Compound	Space group	System	Functional	Order–disorder T_c (MLIP cluster expansion) [K]	T for full site disorder (MLIP-based CE) [K]	Cluster-expansion antisite content at 1000 K based on a machine-learning force field [%]	Energy of ordering from the cluster expansion of a machine-learned force field [meV atom⁻¹]
Ga2SiS	I-42d, #122	pair: S Si	PET-MAD, in a cluster expansion on structures that the potential relaxed and DFT didn't	1010	1030	29.9	62
LiAlTe2	I-42d	pair: Al Li	PET-MAD, in a cluster expansion on structures that the potential relaxed and DFT didn't	2030	2150	0.0	113